DFT results

Zn interstitial in a-La2O3, net charge +1, mean of per-cell minimum-energy sites by r²SCAN (remark: this method missed its lab check; a learned potential made the glass; charge or spin leaves the guest in some cells) -> nearest-neighbour distance from Zn 1.95 Å
GaAs in F-43m, interstitial Zn at the Ga core of the Lomer edge dislocation, Burgers vector 1/2⟨110⟩, line along ⟨110⟩, glide plane (001), core structure: 5/7 ring, one defect per 16.0 Å of line by r²SCAN (remark: the crystal between the cell's cores is strongly sheared) -> dNN(Zn) at the dislocation core, q = +2 2.50 Å, Löwdin atomic charge of Zn at the dislocation core (defect charge state +2) 1.16 e, distance of the lowest-energy site from the dislocation core centre, charge state +2 0.5 Å, ΔV/V (Voronoi) of its most favorable site in the clean core (q = +2) 8.5 %